First-principles data

When Mg$_3$S$_5$Zn$_2$ (I4/mmm, No. 139) is calculated with PBEsol, the lowest Γ-point phonon frequency excluding acoustic modes (imaginary reported as negative) is 33.93 cm^-1. When HfMgO$_6$SiZn (R3, No. 146) is calculated with MACE-MPA-0 (machine-learned potential), the lowest Γ-point phonon frequency excluding acoustic modes (imaginary reported as negative) is 130.1 cm^-1. We ran PET-MAD-S 1.6 (machine-learned potential) on AuCNS (P6$_3$mc, No. 186) and found that its lowest Γ-point phonon frequency excluding acoustic modes (imaginary reported as negative) is -63.81 cm^-1. When C$_4$TaZr$_5$ (P3m1, No. 156) is calculated with PET-OMat-S (machine-learned potential), the lowest Γ-point phonon frequency excluding acoustic modes (imaginary reported as negative) is -38.54 cm^-1. When BrMg$_2$P (R3m, No. 160) is calculated with PBE+D3(BJ), the lowest Γ-point phonon frequency excluding acoustic modes (imaginary reported as negative) is 55.87 cm^-1. We ran PBE on IMg$_2$P (P3m1, No. 156) and found that its lowest Γ-point phonon frequency excluding acoustic modes (imaginary reported as negative) is 63.31 cm^-1, its direction-averaged optical dielectric constant is 6.517, its long-wavelength refractive index n$_∞$ averaged over polarisation directions is 2.553 and its birefringence (n$_e$ − n$_o$) is -0.055. We ran SevenNet-0 (machine-learned potential) on O$_3$ScY (R32, No. 155) and found that its lowest Γ-point phonon frequency excluding acoustic modes (imaginary reported as negative) is 152.7 cm^-1. We ran PBE on C$_2$HfSi (R3m, No. 160) (uniaxially strained by +1% along [1$\bar{1}$00]) and found that its lowest Γ-point phonon frequency excluding acoustic modes (imaginary reported as negative) is 131.3 cm^-1, its direction-averaged optical dielectric constant is 11.78 and its long-wavelength refractive index n$_∞$ averaged over polarisation directions is 3.432. We ran PET-OMAD-S (machine-learned potential) on wurtzite InSb (P63mc) (+2% biaxial strain in the (0001) plane) and found that its lowest Γ-point phonon frequency excluding acoustic modes (imaginary reported as negative) is 31.39 cm^-1. When ZnCl2 (uniaxial) is measured, the refractive index is 1.687 (at 589 nm, single value). We ran PBE on ZnCl2 (P42/mnm) and found that its lowest Γ-point phonon frequency excluding acoustic modes (imaginary reported as negative) is -82.48 cm^-1, its direction-averaged optical dielectric constant is 3.742, its long-wavelength refractive index n$_∞$ averaged over polarisation directions is 1.934 and its birefringence (n$_e$ − n$_o$) is 0.072. We ran MACE-MPA-0 (machine-learned potential) on O$_6$Sc$_2$TiZn (R3, No. 146) and found that its lowest Γ-point phonon frequency excluding acoustic modes (imaginary reported as negative) is 83.11 cm^-1. We ran PET-OMat-S (machine-learned potential) on CdHgS$_4$Sn (I$\bar{4}$, No. 82) and found that its lowest Γ-point phonon frequency excluding acoustic modes (imaginary reported as negative) is 45.53 cm^-1. When Ge$_3$N$_8$Si$_3$ (P$\bar{6}$, No. 174) is calculated with PET-OMat-S+D3(BJ) (machine-learned potential), the lowest Γ-point phonon frequency excluding acoustic modes (imaginary reported as negative) is 133.3 cm^-1. We ran LDA on an isolated sheet of OPb (remark: doubtful: the cell isn't fully relaxed) and found that its lowest Γ-point phonon frequency excluding acoustic modes (imaginary reported as negative) is 83.78 cm^-1. We ran PBE on a sheet of GeSSe and found that its lowest Γ-point phonon frequency excluding acoustic modes (imaginary reported as negative) is 121.4 cm^-1. We ran vdW-DF2 on CaO$_4$Sr (I422, No. 97) (ε = +3% along [001], all other strain components zero) and found that its lowest Γ-point phonon frequency excluding acoustic modes (imaginary reported as negative) is 154.4 cm^-1. We ran PBE on BGaP$_2$ (R3m, No. 160) (+2% biaxial strain in (0001), no Poisson relaxation) and found that its lowest Γ-point phonon frequency excluding acoustic modes (imaginary reported as negative) is 130.6 cm^-1. When Ag2S (Cmcm) (-2.4% biaxial strain in the (100) plane) is calculated with PBEsol, the lowest Γ-point phonon frequency excluding acoustic modes (imaginary reported as negative) is 37.40 cm^-1. When HgTe$_2$Zn (R3m, No. 160) (-1% (0001) biaxial strain) is calculated with LDA, the lowest Γ-point phonon frequency excluding acoustic modes (imaginary reported as negative) is 26.65 cm^-1. When alpha-quartz O$_2$Si is calculated with non-SCC DFTB (tight binding), the lowest Γ-point phonon frequency excluding acoustic modes (imaginary reported as negative) is 110.4 cm^-1. We ran PET-OMat-S (machine-learned potential) on Al$_2$NiRu (P4/mmm, No. 123) (+1% (001) biaxial strain) and found that its lowest Γ-point phonon frequency excluding acoustic modes (imaginary reported as negative) is 154.9 cm^-1. We ran MACE-MPA-0 (machine-learned potential) on Bi$_2$O$_{10}$SbTa (P4mm, No. 99) (remark: doubtful: it relaxed to a cell whose proportions differ from the given one's by over 8%) and found that its lowest Γ-point phonon frequency excluding acoustic modes (imaginary reported as negative) is -142.2 cm^-1. We ran PBEsol on wurtzite GaAs (P63mc) (-1.5% biaxial strain in the (0001) plane) and found that its lowest Γ-point phonon frequency excluding acoustic modes (imaginary reported as negative) is 52.35 cm^-1. When AsIn$_3$P$_2$ (P3m1, No. 156) is calculated with PBE, the lowest Γ-point phonon frequency excluding acoustic modes (imaginary reported as negative) is 40.92 cm^-1.